compound & case & theory & remark & q(E_F = E_VBM), Si [e] & equilibrium charge state at E_F = E_C in Si [e] \\
\hline
H interstitial near the SiO₂–Si(001) interface & 7.1 Å deep in the Si from interface 1, bonds to 2 Si at charge +1 vs. 1 Si at charge -1 & r2SCAN & one site in one model; shallow levels aren't counted; its depth differs with its charge & 1 & -1 \\
trivalent silicon defect bonded to two Si atoms and one O atom near the interface of Al-doped HfO₂/SiO₂ on Si(001) & 0.6 Å beneath the top (001) surface of Si in contact with SiO₂, interface 1 & r2SCAN & one site in one model; shallow levels aren't counted & 1 & 0.00 \\
Si vacancy with added 2 H near the interface of Si3N4 on Si(001) & 3.8 Å deep in Si, measured from interface 1 & HSE06 & one site in one model; shallow levels aren't counted & 2 & -1 \\
V_O–H complex near the Si(001)/Si₄O₅N₂ interface & distance from interface 1 into the amorphous Si₄O₅N₂: 0.3 Å & HISS & one site in one model; shallow levels aren't counted; its depth differs with its charge & 1 & -1 \\
V_O–H complex near the Si(001)/HfO₂ interface & 0.3 Å into the amorphous HfO2 from interface 1, the upper (001) face of Si against HfO2 & TASK & one site in one model; shallow levels aren't counted; the passivant doesn't stay bonded at the defect; includes a wider rearrangement of the stack; its depth differs with its charge & 3 & -1 \\